Computed values

ordered Mg$_{0.5}$Cd$_{0.5}$Te (P4/mmm, No. 123)
functional: rev-vdW-DF2
atomic volume: 27.3 Å3/atom

laitakarite (Bi$_{4}$Se$_{2}$S), under 4.5 GPa
functional: r²SCAN+rVV10
atomic volume: 27.3 Å3/atom

ordered SnTe$_{0.25}$Se$_{0.25}$S$_{1.5}$ (R3m, No. 160)
functional: LDA
remark: doubtful: the gap is so narrow that the bands may be inverted
electron effective mass m*: 0.42 mₑ

Al$_{2}$Ir (Immm, No. 71)
functional: LDA
E$_{f}$: -0.77 eV per atom